First-principles data

a single W adatom on Cu(100) with Ga in a quarter of its top layer was studied in transition-state theory on RPBE with r2SCAN+rVV10's prefactor (remark: not checked against measurements; the adatom is metastable, as it's lower once it enters or rearranges the surface; functionals disagree on its spin; the added element's arrangement is assumed), where its per-path rate constant for hopping in the lowest-barrier direction at 25 °C equals 6.0 s⁻¹, its per-path rate constant for hopping in the lowest-barrier direction at 100 °C equals 1300 s⁻¹, its per-path rate constant for hopping in the lowest-barrier direction at 250 °C equals 570000 s⁻¹ and its per-path rate constant for hopping in the lowest-barrier direction at 400 °C equals 1.7e+07 s⁻¹.